{"formula": "CaTiO₃(001) covered by In(101)", "xc": "r2SCAN+rVV10", "remark": "this method failed a lab check: a work of adhesion's change between two substrates", "interfacial cleavage energy [J/m^2]": 0.53, "work of adhesion (capped at twice the metal surface energy) [J/m^2]": 0.53, "equilibrium contact angle [degrees]": 88}